r2SCAN meta-GGA run on cubic Laves phase TaCr₂ finished: bulk elastic modulus = 260 GPa